First-principles data

## Zr2CrN3 (Immm), (010) surface, 9.0 Å film
r2SCAN+rVV10 results
density of states within about 0.2 eV of the Fermi level: 0.282 states/eV per atom
largest spin moment on one atom: 3.108 μB

## HfGe (010) surface (No. 63), 10.0 Å thick
hybrid DFT (HSE06) results
work function: 3.73 eV

## MgCoO₃ (0001) surface (No. 148), 13.5 Å thick
optPBE-vdW results
magnetic moment: 0.20 μB/atom

## Y2Au2Bi (P4/mbm), (100) surface, 11.8 Å film
MS-PBEl results
remark: doubtful: it includes the strain energy of another functional's geometry
surface energy: 1.11 J/m2